Calculated properties

At the LAK on r2SCAN geometries level, a Zn atom (neighbours O at 1.87, 1.90, 1.96 and 2.12 Å; H at 1.79 Å; nearest metal In at 3.06 Å; 1.79 Å from the defect) at interstitial H (charge 0; as H on metal; nearest metals Zn at 1.8 Å, In at 2.1 Å, In at 2.7 Å, Ga at 3.2 Å and In at 3.5 Å) in non-crystalline InGaZnO₄ formed by cooling at 270 kelvin per picosecond (remark: a learned potential made the glass; the structure isn't a minimum in HSE06; this form is never the stable one in HSE06) shows a N_s↑ − N_s↓ in the atom's PAW sphere of -0.014 electrons, an atomic p spin population (PAW sphere) of -0.012 electrons and a d-projected spin population within the atomic PAW sphere of 0.108 electrons.